Computed values

crystal	case	method	remark	reaction entropy ΔSr (298 K, 1 bar) [J/(mol K)]	zero-point energy correction to the reaction enthalpy [kJ/mol]
addition channel of the gas-phase WO2Cl2 + H2S reaction leading to WO(OH)(SH)Cl2	-	ωB97X-D3(BJ)	-	-148.3	14.0
gas-phase silyl group transfer between ReF6 and Si2H6 producing Re(SiH3)F5 and SiH3F	-	ωB97X-D3(BJ)	-	17.1	6.5
the gas-phase protolysis WOCl3I + HI → WOCl2I2 + HCl	-	ωB97X-D3(BJ)	-	-8.1	1.7
gas-phase formation of WH3Br2 and BH2Br from WH2Br3 and BH3 via ligand exchange	-	ωB97X-D3(BJ)	-	11.3	2.2
gas-phase formation of Rh(CH3)(CO)2 and In(CH2CHCH2)(CH3)2 from Rh(CH2CHCH2)(CO)2 and In(CH3)3 via ligand exchange	-	ωB97X-D3(BJ)	-	27.6	-3.5
Si(CH2)(CH3)3 + HBr abstraction channel of the gas-phase Br + Si(CH3)4 reaction	-	ωB97X-D3(BJ)	-	56.4	-20.2
the gas-phase oxidative addition CoH(PF3)3 + Si2H6 → CoH(SiH3)2(PF3)3	-	ωB97X-D3(BJ)	-	-189.9	14.0
gas-phase insertion Ni(tmeda)Cl2 + SiCl2 → Ni(SiCl3)(tmeda)Cl	tmeda: tetramethylethylenediamine	ωB97X-D3(BJ)	a ground state's spin is unsure	-179.4	5.8
gas-phase silylation TaH3Cp2 + SiH4 → TaH2(SiH3)Cp2 + H2	-	ωB97X-D3(BJ)	-	-21.3	-7.2
protonolysis reaction MoO(NH2)3Cl(g) + NH3(g) → MoO(NH2)4(g) + HCl(g)	-	ωB97X-D3(BJ)	-	0.3	-8.6
protonolysis reaction Al(CH3)2Cl(g) + PH3(g) → Al(CH3)(PH2)Cl(g) + CH4(g)	-	ωB97X-D3(BJ)	-	-5.5	7.2
gas-phase reaction CoCp(CO)2 + Si(OH)(OSiH3)3 → Co(OH)(CO)2 + Si(OSiH3)3(cyclo[CHCHCHCHCH])	second reactant: a molecular model of a lone silanol; surface modeled: silica	ωB97X-D3(BJ)	-	22.6	-11.3